Computed values

| compound | space group | case | method | remark | result | expt. |
|---|---|---|---|---|---|---|
| Cu6HfFeSb4 | I4mm | - | DFT (PBE) | - | magnetic moment 0.24 μB/atom | - |
| Al2InGa3Sb6 | P31m | - | HSE06 hybrid DFT | doubtful: it includes the strain energy of another functional's geometry | E_mix (ref. InGaSb2 and AlGaSb2, both P3m1) -2.764 meV atom⁻¹ | - |
| Sc5Si3 | P63/mcm | - | DFT-LDA | - | density of states within about 0.4 eV of the Fermi energy 0.730 states/eV per atom | - |
| (11-20)-oriented AlB2-type scandium diboride surface | - | 7.8-Å-thick slab | DFT (PBE) | - | calculated E_gap 0.00 eV | bulk ScB2 (P6/mmm): band gap = 0 eV (a metal, no gap) |